compound & symmetry & case & theory & result & measured \\
\hline
BaMgGe & - & (100) film, about 12 Å thick, with Ag for the outermost Mg & DFT-PBEsol & calculated E$_g$ 0.00 eV & - \\
chalcopyrite CuGaSe$_2$ (110) surface & - & 7.9-Å-thick slab & DFT-PBEsol & calculated E$_g$ 1.11 eV & bulk CuGaSe2 (chalcopyrite, I-42d): band gap 1.68 eV (300 K) \\
InGaSeTe & P3m1 & isolated sheet, 2L & PBE+D3(BJ) & calculated E$_g$ 1.10 eV & - \\
InSc$_4$GaN$_6$ & Cmmm & - & DFT-r2SCAN & a-axis lattice constant 4.497 Å; b-axis length 13.45 Å; lattice parameter c 4.493 Å; crystallographic density D$_x$ 5.479 g/cc; average nearest-neighbor distance 2.202 Å; average distance d$_{avg}$ from In to the 6 nearest atoms 2.269 Å & - \\
vacancy-ordered double perovskite Rb$_2$SnBr$_6$ & Fm-3m & - & HSE06@PBE & calculated E$_g$ 2.29 eV & - \\
In$_4$GaAlN$_6$ (010) surface & Cm & 10.2-Å-thick slab & PBE0@PBE & electron affinity (EA) 3.97 eV & - \\
AuSn & - & (10-10) slab, about 8 Å thick, with silver in place of the outermost tin & revPBE & calculated E$_g$ 0.00 eV & - \\
BaCdAsF (100) surface & P4/nmm & 8.8-Å-thick slab & DFT-PBEsol & electron affinity (EA) 2.59 eV & - \\